{"formula": "Nb diffusion along the Σ5 (310)[001] symmetric tilt grain boundary in fcc Rh", "xc": "RPBE", "remark": "the same calculation in r2SCAN missed its lab check; may depend on the cell's width", "Q = E_f + E_m along [001] (E_f = 0 if no defect must form) [eV]": 1.49, "activation energy difference relative to bulk diffusion, along the easiest direction [eV]": -1.94, "Q_gb − Q_v + E_seg (minimum over directions, E_seg < 0 for segregation) [eV]": -2.14}
{"formula": "oxygen grain-boundary diffusion along the CSL Σ5 (210)[001] symmetric tilt boundary in face-centred cubic copper", "xc": "r2SCAN", "remark": "this method missed its lab check", "Q = E_f + E_m along [001] (E_f = 0 if no defect must form) [eV]": 0.34, "Q = E_f + E_m along [1-20] (E_f = 0 if no defect must form) [eV]": 0.67, "activation energy difference relative to bulk diffusion, along the easiest direction [eV]": -0.25, "Q_gb − Q_v + E_seg (minimum over directions, E_seg < 0 for segregation) [eV]": -1.39}